DFT results

compound, space group, system, measured, method, remark, net magnetization [μ_B/atom]
VAsBr, -, 2D sheet, -, GGA-PBE, -, 0.33
TiTaO4, P-421m, -0.75% biaxial strain in the (001) plane, -, AM05, -, 0.15
hexagonal VSSe, P-6m2, -, -, PBE+D3(BJ), -, 0.25
rhombohedral Cs4NiAs2Cl12, R-3m, -, -, GGA-PBE, -, 0.11
orthorhombic intermetallic Co2Cu2Al, Imm2, uniaxial strain ε = -1% along [100], -, optB88-vdW, -, 0.48
tetragonal chromium oxide (CrO), P42/mmc, "(001) biaxial strain, ε = +0.8%", -, r²SCAN, -, 0.00
awaruite (Ni3Fe), -, -, "saturation moment per atom = 1.22 μB (single crystal, 300 K, atomically ordered, volume magnetization)", revPBE, -, 1.19
MnCoNi6, P4/mmm, -1.6% biaxial strain in the (001) plane, -, GGA-PBE, -, 1.08
Sr7FeIr2O12, R32, -, -, r²SCAN, -, 0.18
WMn, Pm-3m, -, -, r²SCAN, not the ground state; doubtful, 0.65
orthorhombic intermetallic CoCuAl, Imma, under an applied pressure of 12 GPa, -, GGA-PBEsol, -, 0.28
orthorhombic intermetallic Mn2PtGa, Pmmm, -, -, TPSS, -, 0.00
orthorhombic calcium thallium nickel oxide (CaTlNiO4), P212121, -, -, r²SCAN, -, 0.00
Heusler Co2MnGa, Fm-3m, +0.75% uniaxial strain along [110], "unstrained Co2MnGa (L21, Fm-3m): saturation moment per atom = 1.01 μB (spontaneous magnetisation at 4.2 or 5 K)", GGA-PBE, -, 1.03
orthorhombic strontium ruthenium oxide (SrRuO3), Imma, -, "SrRuO3 (perovskite): saturation moment per atom = 0.32 μB (approximate, ground state)", vdW-DF-cx, -, 0.37
cubic intermetallic FePt, Pm-3m, -, "FePt (L1_0, P4/mmm): saturation moment per atom = 1.7 μB (approximate value, magnetometry)", SCAN, not the ground state, 1.80